First-principles data

Q: What does optB88-vdW give for Y$_8$ON$_5$ [Cmmm] (remark: doubtful: it includes the strain energy of another functional's geometry)?
A: The formation energy from the elements is -2.04 eV per atom.

Task: estimate the r²SCAN+rVV10 result for PtNiSi [P4/nmm].
Answer: formation energy from the elements -0.66 eV per atom

Task: estimate the MACE-MPA-0 (machine-learned potential) result for Sc8As4S3 [C2/m].
Answer: formation energy from the elements -1.48 eV per atom

Task: estimate the MS-PBEl result for Y$_2$SiS [I4$_1$/amd] (remark: doubtful: it includes the strain energy of another functional's geometry).
Answer: formation energy from the elements -1.45 eV per atom

Q: What does r2SCAN give for Ag2UF8 [I4/mmm]?
A: The formation energy from the elements is -2.65 eV per atom.

Q: What does r²SCAN+D3(BJ) give for Hf2ZrTaS8 [C2/m]?
A: The formation energy from the elements is -1.70 eV per atom.

Q: What does optB88-vdW give for Ti$_4$TaAl$_5$ intermetallic [P2/m] (remark: doubtful: it includes the strain energy of another functional's geometry)?
A: The formation energy from the elements is -0.38 eV per atom.

Task: estimate the MS-PBEl result for Pd$_4$AgSn intermetallic [C2/m] (remark: doubtful: it includes the strain energy of another functional's geometry).
Answer: formation energy from the elements -0.33 eV per atom

Task: estimate the LDA result for ordered Si$_{0.25}$Ge$_{0.75}$S [C2] (remark: doubtful: it includes the strain energy of another functional's geometry).
Answer: formation energy from the elements -0.31 eV per atom

Q: What does r2SCAN give for CuGeNO [Pmc2$_1$] (remark: doubtful: two programs disagree under PBEsol)?
A: The formation energy from the elements is -0.66 eV per atom.

Task: estimate the SG4 result for VWAsP [Pmn2$_1$] (remark: doubtful: it includes the strain energy of another functional's geometry).
Answer: formation energy from the elements -0.53 eV per atom

Task: estimate the HSE06 result for ordered In$_{0.5}$Ga$_{0.5}$N [Pmc2$_1$].
Answer: formation energy from the elements -0.21 eV per atom